Simulation summary

According to r2SCAN+rVV10//rev-vdW-DF2, the SiH3N(CH3)2/CoSi(100) adsorption system (Co/Si-terminated, precovered with 13.7 Si atoms nm⁻²) (supercell area of 1.17 nm²) (remark: the same calculation in rev-vdW-DF2 missed its lab check on clean surfaces; the slab's lower magnetic state isn't used) has an E_ads (negative if bound) of -1.07 eV.
According to DD-r2SCAN, titanium replacing hafnium complexed with the nitrogen interstitial in baddeleyite-type hafnium dioxide (N↑ − N↓ equivalent to 1 μB at q = -2 and 0 μB at q = -3, higher-lying local minimum at q = -2) (remark: one charge is never the lowest (negative U); the same atoms are lower as another defect; such barriers missed their lab check, and real ones can be far lower) has a ΔE_b for electron capture, q = -2 (classical, from potential energy curves along the configuration coordinate) of 0.65 eV and a Marcus barrier height for electron trapping at the defect with charge -2 of 0.28 eV.
According to PW6B95-D3(BJ)//ωB97X-D3(BJ), the protonolysis reaction SiHCl3(g) + CH3SH(g) → SiCl3SCH3(g) + H2(g) (remark: the same calculation in ωB97M-V missed its lab check on activation energies) has a H(TS) − H(separated reactants) at 298 K on the singlet (S = 0) surface of 171.8 kJ/mol.
According to RPBE on r2SCAN geometries, silver diffusion via vacancies in ScAl [Pm-3m] (at a Sc lattice site with a paired Sc vacancy, rich limits bounded by the pure elements or by spontaneously forming vacancies, no competing compounds included) (remark: the same calculation in r2SCAN missed its lab check; the whole cell distorts, so it may depend on the cell's size; an upper bound; diffusion in real samples may be far faster) has an E_a for diffusion, equilibrium c_v, Sc-rich of 2.33 eV and an E_a for diffusion, equilibrium c_v, Al-rich of 1.46 eV.
At the HSE06 hybrid DFT level, interstitial antimony diffusion in rutile stannic oxide [P42/mnm] (path: the lowest for long-range travel along one line, charge +3) (remark: not checked against measurements) shows an E_m of 1.57 eV, a migration volume (positive if pressure raises the barrier) of -2.9 Å³, a rate of change of the diffusion barrier with equibiaxial tensile strain in the (001) plane of 169 meV/% and a strain derivative of the migration barrier for uniaxial stress along [100] (tensile strain positive) of 35 meV/%.
At the DFT (PBEsol) level, a cadmium substitutional in bcc iron [Im-3m] (remark: the same calculation in RPBE missed its lab check) shows an isotropic elastic dipole (positive for lattice expansion) of 10.3 eV.
According to DFT (PBEsol), the polar Pca2₁ phase of ZrO2 with 6.25 cat.% Ca and 12.5 cat.% Ta (fully relaxed, one Zr26Ta4Ca2O64 special quasirandom structure (SQS), single-domain, x_1 along the long axis and x_3 along P, with P referenced to fluorite) (remark: not checked against measurements) has a d33 of -1.7 pm/V, a d31 of -3.1 pm/V, a d32 of -2.9 pm/V, a d15 of -1.8 pm/V, a d24 of 13.7 pm/V and a d33,f piezo coefficient of a clamped thin film (c-axis direction) of -3.61 pm/V.
According to PBEsol on rescaled r2SCAN geometries, the iodine interstitial in HfN (hafnium mononitride) [Fm-3m] (I kicks out one N and occupies its site, HI and H2 partial pressures of 1 bar each, neglecting compound formation) (remark: not checked against measurements; the lowest interstitial has a host atom off its site, which may take a high barrier to reach; the small cell strains the interstitial, raising its energy) has a log10 of the iodine solubility (atoms per host atom) at 100 °C of -194.7, a log10 of the iodine solubility (atoms per host atom) at 400 °C of -110.1 and a log10 of the iodine solubility (atoms per host atom) at 800 °C of -70.8.